MgAg2SrF6 in No. 14 by r²SCAN → modulus of elasticity in shear 21.6 GPa, Young modulus 59.2 GPa, lateral contraction ratio ν 0.37, theoretical density 5.12 g/cm3, inverse volume compressibility 74.1 GPa, universal anisotropy 0.81
HfTi2SnC in P4/mmm by r²SCAN → modulus of elasticity in shear 71.3 GPa, Young modulus 185 GPa, lateral contraction ratio ν 0.30, theoretical density 8.27 g/cm3, inverse volume compressibility 151 GPa, universal anisotropy 0.80
barium iodate in No. 15 by r²SCAN → modulus of elasticity in shear 16.6 GPa, Young modulus 41.0 GPa, lateral contraction ratio ν 0.23, theoretical density 4.81 g/cm3, inverse volume compressibility 22.8 GPa, universal anisotropy 2.5; vs measured: density 5.23 g/cm³ (293 K)
Rh4Zr3Y in No. 166 by r²SCAN → modulus of elasticity in shear 42.8 GPa, Young modulus 115 GPa, lateral contraction ratio ν 0.34, theoretical density 8.52 g/cm3, inverse volume compressibility 109 GPa, universal anisotropy 0.73